Computed values

rutile SnO₂ (P4₂/mnm), Hᵢ–N_O, charge +1, spin 1/2, about Cs symmetry, nucleus: Sn with 5 O at 2.02 to 2.24 Å and 1 N at 2.10 Å, 2.1 Å from the atom with the most spin, mean of 2 alike by PBEsol on HSE06 geometries (remark: a lower, rearranged state exists) => local spin population from Voronoi analysis -0.005 electrons
c-In₂O₃, Fe_In defect, charge 0, spin 5/2, on the In site with 6 O at a mean 2.19 Å, about C2 symmetry, nucleus: In with 6 O at 2.13 to 2.24 Å, 3.83 Å from the atom with the most spin, mean of 2 alike by PBEsol on HSE06 geometries => local spin population from Voronoi analysis 0.006 electrons
hafnon (HfSiO₄), V_Si defect, charge -3, spin 1/2, about Cs symmetry, nucleus: Si with 4 O at 1.62 to 1.63 Å, 3.73 Å from the atom with the most spin by DD-PBE0 on HSE06 geometries (remark: this charge is never the stable one) => local spin population from Voronoi analysis 0.009 electrons
4H-SiC, Bᵢ defect, 4H polytype, charge +2, spin 1/2, about C3v symmetry, nucleus: Si with 4 C at 1.88 to 1.91 Å, 3.93 Å from the atom with the most spin, mean of 3 alike by HSE => local spin population from Voronoi analysis 0.004 electrons, Ns↑ − Ns↓ in the atom's PAW sphere 0.001 electrons, atomic d spin population ρd (PAW sphere) 0.001 electrons
diamond cubic Si (Fd-3m), Zn on Si's site, charge 0, spin 1, about C3v symmetry, nucleus: Si with 3 Si at 2.33 to 2.35 Å and 1 Zn at 2.45 Å, 2.45 Å from the atom with the most spin, mean of 3 alike by DD-PBE0 on HSE06 geometries (remark: the ground state is unsure; sensitive to the k-mesh) => local spin population from Voronoi analysis 0.200 electrons
monoclinic HfO2 (P21/c), Mo on Hf's site, charge +1, spin 1/2, about C1 symmetry, nucleus: Hf with 7 O at 2.04 to 2.28 Å, 3.4 Å from the atom with the most spin by r²SCAN on HSE06 geometries => local spin population from Voronoi analysis 0.005 electrons
β-Si₃N₄, Nᵢ defect, charge +2, spin 1/2, about Cs symmetry, nucleus: Si with 4 N at 1.68 to 1.94 Å, 2.48 Å from the atom with the most spin by r²SCAN on HSE06 geometries => local spin population from Voronoi analysis 0.032 electrons
alpha-quartz SiO₂, Fᵢ–Fᵢ, charge -1, spin 1/2, about C1 symmetry, nucleus: Si with 2 F at 1.66 to 1.70 Å and 4 O at 1.68 to 1.85 Å, 1.85 Å from the atom with the most spin by r²SCAN on HSE06 geometries (remark: this charge is never the stable one; HSE06, which gave the structure, may spread the hole too far) => local spin population from Voronoi analysis -0.011 electrons
ZnGaInO₄ (P2/m), V_Ga–Sn_Ga, Ga and Zn ordered in rows, charge -1, spin 1/2, about C1 symmetry, nucleus: O with 2 Ga at 1.88 to 2.21 Å and 2 Zn at 1.98 to 1.99 Å, 2.55 Å from the atom with the most spin by r²SCAN on HSE06 geometries (remark: this charge is never the stable one) => local spin population from Voronoi analysis 0.085 electrons
zinc-blende SiGe, V_Ge defect, an ordered alloy, charge -2, spin 1, about D2d symmetry, nucleus: Si with 4 Ge at 2.40 to 2.44 Å, 4.24 Å from the atom with the most spin, mean of 4 alike by PBEsol on HSE06 geometries (remark: a lower, rearranged state exists; the state is in doubt) => local spin population from Voronoi analysis 0.035 electrons
ZrHfO₄ (Pc), Al_Zr defect, polar orthorhombic phase, Hf and Zr in alternate (001) planes, charge 0, spin 1/2, about C1 symmetry, nucleus: Hf with 7 O at 2.01 to 2.35 Å, 2.35 Å from the atom with the most spin by PBEsol on HSE06 geometries (remark: a lower, rearranged state exists) => local spin population from Voronoi analysis -0.006 electrons
cubic Y2O3 (Ia-3), vacancy of Y, charge +2, spin 3/2, on the Y site with 6 O at a mean 2.28 Å, about C2 symmetry, nucleus: Y with 6 O at 2.23 to 2.32 Å, 2.28 Å from the atom with the most spin, mean of 2 alike by r²SCAN on HSE06 geometries (remark: the state is in doubt; the ground state is unsure) => local spin population from Voronoi analysis -0.005 electrons
Si₂N₂O (Cmc2₁), Hᵢ defect, charge 0, spin 1/2, about Cs symmetry, nucleus: Si with 1 O at 1.62 Å and 3 N at 1.72 to 1.73 Å, 3.32 Å from the atom with the most spin, mean of 2 alike by HSE (remark: this charge is never the stable one) => local spin population from Voronoi analysis 0.000 electrons
monoclinic ZrO₂ (P2₁/c), V_Zr–V_O, charge -3, spin 1/2, on the O site with 3 Zr at a mean 2.09 Å, about C1 symmetry, nucleus: Zr with 6 O at 2.05 to 2.27 Å, 3.43 Å from the atom with the most spin by r²SCAN on HSE06 geometries => local spin population from Voronoi analysis 0.287 electrons
zinc-blende GaP (F-43m), interstitial Ga, charge +2, spin 1/2, about Td symmetry, nucleus: Ga with 4 P at 2.34 to 2.45 Å, 4.86 Å from the atom with the most spin, mean of 4 alike by HSE => local spin population from Voronoi analysis 0.055 electrons, Ns↑ − Ns↓ in the atom's PAW sphere 0.012 electrons, spin-up minus spin-down p occupation in the atom's PAW sphere 0.042 electrons, atomic d spin population ρd (PAW sphere) 0.002 electrons
zinc-blende InP (F-43m), vacancy of In, charge 0, spin 1/2, about Cs symmetry, nucleus: In with 3 P at 2.59 to 2.70 Å and 1 In at 3.09 Å, 3.65 Å from the atom with the most spin, mean of 2 alike by r²SCAN on HSE06 geometries (remark: a lower, rearranged state exists; the state is in doubt) => local spin population from Voronoi analysis 0.060 electrons